DFT results

With ωB97M-V/SMD//B3LYP-D4 with no outer waters, we obtain for the aqueous conversion of [Sr(C3H2O4)(H2O)7] (square antiprismatic, singlet, ligand bound by 1 carboxyl O) to [Sr(C3H2O4)(H2O)6] (square antiprismatic, singlet, ligand bound by 2 carboxyl O) (balanced by liquid water; ligand, in any protonation state: malonate) (remark: not checked against measurements) a change in standard Gibbs free energy at 25 °C of -4.5 kJ mol⁻¹.

With HSE06 ΔSCF on r2SCAN geometries, we obtain for the hydrogen interstitial next to the hydrogen interstitial in rhombohedral lanthanum aluminium oxide (R-3c, No. 167) (charge +2, atom: O with 1 H at 0.98 Å, 2 Al at 1.96 to 2.03 Å and 4 La at 2.59 to 3.03 Å, 1.0 Å from the defect) (remark: such values missed their lab check) an O 1s core-level binding energy shift from the defect-free crystal of 2.64 eV.